Calculated properties

EAM (force field) predicts that MgZrPdCu in F-43m, no. 216 has a longitudinal speed of sound in a polycrystal of 4.871 km/s, a transverse speed of sound in a polycrystal of 2.267 km/s and an elastic Debye temperature of 292.9 K.